[LDA] orthorhombic Ta2VCN2 (space group Amm2), (010) surface plane, d_slab = 17.8 Å: average nearest-neighbor distance = 1.964 Å, vertical distance between the film's topmost and bottommost nuclei = 16.56 Å, shortest nearest-neighbor distance = 1.829 Å
[GGA-PBEsol] Mo2WTe6, sheet: average nearest-neighbor distance = 2.701 Å, out-of-plane distance between the outermost atoms = 3.609 Å, unit-cell parameter a = 6.037 Å, avg. distance from Mo to its 6 NNs = 2.701 Å, avg. distance from W to its 6 NNs = 2.707 Å
[GGA-PBE] NiCu2Al (space group P3m1), (11-20) surface, 6.7 Å film: average nearest-neighbor distance = 2.436 Å, vertical distance between the film's topmost and bottommost nuclei = 5.782 Å, shortest nearest-neighbor distance = 2.348 Å
[GGA-PBE] orthorhombic TiSe (space group Pnma), (001) surface plane, d_slab = 15.7 Å: average nearest-neighbor distance = 2.542 Å, vertical distance between the film's topmost and bottommost nuclei = 14.95 Å, shortest nearest-neighbor distance = 2.502 Å
[GGA-PBE] monoclinic MgSiO3 (space group C2/m), (100) surface plane, d_slab = 6.3 Å: average nearest-neighbor distance = 1.725 Å, vertical distance between the film's topmost and bottommost nuclei = 5.849 Å, shortest nearest-neighbor distance = 1.635 Å
[GGA-PBEsol] VWCo2Si2 (space group Pmc21), (010) surface, 13.6 Å film: average nearest-neighbor distance = 2.318 Å, vertical distance between the film's topmost and bottommost nuclei = 12.32 Å, shortest nearest-neighbor distance = 2.200 Å
[GGA-PBEsol] L11 NiCu, (11-20) surface plane, d_slab = 4.9 Å: average nearest-neighbor distance = 2.393 Å, vertical distance between the film's topmost and bottommost nuclei = 3.646 Å, shortest nearest-neighbor distance = 2.369 Å
[GGA-PBE] NaAlGe (space group P4/nmm), (100) surface, 8.4 Å film: average nearest-neighbor distance = 2.757 Å, vertical distance between the film's topmost and bottommost nuclei = 6.341 Å, shortest nearest-neighbor distance = 2.509 Å
[GGA-PBE] β-SrSi2 (space group I4_1/amd), (110) surface plane, d_slab = 6.3 Å: average nearest-neighbor distance = 2.618 Å, vertical distance between the film's topmost and bottommost nuclei = 4.787 Å, shortest nearest-neighbor distance = 2.318 Å
[GGA-PBEsol] monoclinic YTaO4 (space group P2_1), (100) surface plane, d_slab = 10.2 Å: average nearest-neighbor distance = 1.996 Å, vertical distance between the film's topmost and bottommost nuclei = 9.560 Å, shortest nearest-neighbor distance = 1.838 Å
[GGA-PBEsol] BiSb3Se6, sheet: average nearest-neighbor distance = 2.804 Å, out-of-plane distance between the outermost atoms = 6.901 Å, unit-cell parameter a = 4.022 Å, lattice parameter b = 6.983 Å, avg. distance from Se to its 3 NNs = 2.856 Å
[GGA-PBE] ZrTi2N3 (space group Immm), (010) surface, 4.4 Å film: average nearest-neighbor distance = 2.107 Å, vertical distance between the film's topmost and bottommost nuclei = 2.304 Å, shortest nearest-neighbor distance = 2.078 Å
[GGA-PBE] rhombohedral Ni2Cu5 (space group R-3m), (11-20) surface plane, d_slab = 6.3 Å: average nearest-neighbor distance = 2.450 Å, vertical distance between the film's topmost and bottommost nuclei = 4.997 Å, shortest nearest-neighbor distance = 2.354 Å
[GGA-PBE] monoclinic ZnP2O6 (space group C2/c), (001) surface plane, d_slab = 7.1 Å: average nearest-neighbor distance = 1.576 Å, vertical distance between the film's topmost and bottommost nuclei = 8.760 Å, shortest nearest-neighbor distance = 1.476 Å
[r²SCAN] monoclinic KO3Cl (space group P2_1/m), (010) surface plane, d_slab = 8.4 Å: average nearest-neighbor distance = 1.729 Å, vertical distance between the film's topmost and bottommost nuclei = 7.812 Å, shortest nearest-neighbor distance = 1.474 Å
[GGA-PBE] ZrSi2, (001) film, t ≈ 9 Å, outermost Zr atoms replaced with Hf: average nearest-neighbor distance = 2.540 Å, out-of-plane distance between the outermost atoms = 7.633 Å, distance from a substituent to the closest unsubstituted atom of the slab = 2.662 Å
[r²SCAN] Ta2W2Mo3 (space group C2/m), (110) surface, 8.7 Å film: average nearest-neighbor distance = 2.644 Å, vertical distance between the film's topmost and bottommost nuclei = 7.676 Å, shortest nearest-neighbor distance = 2.581 Å
[rVV10] rhombohedral PbSnSe2Te (space group R3m), sheet, 2 layers thick: average nearest-neighbor distance = 2.896 Å, out-of-plane distance between the outermost atoms = 17.62 Å, mean interlayer spacing ⟨d⟩ = 10.02 Å
[GGA-PBEsol] tetragonal CuO (space group P4_2/mmc), (101) surface plane, d_slab = 7.6 Å: average nearest-neighbor distance = 1.856 Å, vertical distance between the film's topmost and bottommost nuclei = 6.058 Å, shortest nearest-neighbor distance = 1.819 Å
[GGA-PBE] Ni, (111) surface plane, d_slab = 4.1 Å: average nearest-neighbor distance = 2.442 Å, vertical distance between the film's topmost and bottommost nuclei = 1.976 Å, shortest nearest-neighbor distance = 2.442 Å
[GGA-PBEsol] hexagonal InGa3C3 (space group P-6m2), (11-20) surface plane, d_slab = 8.6 Å: average nearest-neighbor distance = 2.004 Å, vertical distance between the film's topmost and bottommost nuclei = 7.303 Å, shortest nearest-neighbor distance = 1.908 Å
[GGA-PBEsol] fluorite-type CoSi2 (space group Fm-3m), (111) surface plane, d_slab = 6.1 Å: average nearest-neighbor distance = 2.279 Å, vertical distance between the film's topmost and bottommost nuclei = 4.427 Å, shortest nearest-neighbor distance = 2.270 Å
[GGA-PBEsol] orthorhombic Ti2TaMo3 (space group Cmmm), (010) surface plane, d_slab = 4.6 Å: average nearest-neighbor distance = 2.566 Å, vertical distance between the film's topmost and bottommost nuclei = 2.268 Å, shortest nearest-neighbor distance = 2.488 Å
[GGA-PBE] rhombohedral KYS2 (space group R-3m), (11-20) surface plane, d_slab = 8.1 Å: average nearest-neighbor distance = 2.766 Å, vertical distance between the film's topmost and bottommost nuclei = 6.440 Å, shortest nearest-neighbor distance = 2.587 Å
[GGA-PBE] Tl4V2O7 (space group P-3m1), (10-10) surface, 15.8 Å film: average nearest-neighbor distance = 1.998 Å, vertical distance between the film's topmost and bottommost nuclei = 13.84 Å, shortest nearest-neighbor distance = 1.640 Å
[GGA-PBE] orthorhombic Ga2Al3P2As3 (space group Imm2), (100) surface plane, d_slab = 4.0 Å: average nearest-neighbor distance = 2.352 Å, vertical distance between the film's topmost and bottommost nuclei = 2.748 Å, shortest nearest-neighbor distance = 2.303 Å
[GGA-PBEsol] Cu2MnSn (space group Ama2), (100) surface, 4.3 Å film (remark: not the ground state): average nearest-neighbor distance = 2.576 Å, vertical distance between the film's topmost and bottommost nuclei = 2.738 Å, shortest nearest-neighbor distance = 2.503 Å
[LDA] rhombohedral ScGaN2 (space group R-3m), (11-20) surface plane, d_slab = 4.6 Å: average nearest-neighbor distance = 2.019 Å, vertical distance between the film's topmost and bottommost nuclei = 3.065 Å, shortest nearest-neighbor distance = 1.964 Å
[GGA-PBEsol] Nb (space group Im-3m), (001) surface, 8.2 Å film: average nearest-neighbor distance = 2.734 Å, vertical distance between the film's topmost and bottommost nuclei = 6.140 Å, shortest nearest-neighbor distance = 2.705 Å
[GGA-PBE] CsCl-type ScAg, (110) surface plane, d_slab = 7.3 Å: average nearest-neighbor distance = 2.904 Å, vertical distance between the film's topmost and bottommost nuclei = 4.794 Å, shortest nearest-neighbor distance = 2.858 Å
[PBE+D3(BJ)] tetragonal SnCuO2 (space group P4mm), sheet, 4 layers thick: average nearest-neighbor distance = 2.030 Å, out-of-plane distance between the outermost atoms = 14.10 Å, mean interlayer spacing ⟨d⟩ = 4.188 Å
[GGA-PBEsol] tetragonal TaNbC2 (space group P4/mmm), (110) surface plane, d_slab = 6.7 Å: average nearest-neighbor distance = 2.149 Å, vertical distance between the film's topmost and bottommost nuclei = 4.617 Å, shortest nearest-neighbor distance = 2.069 Å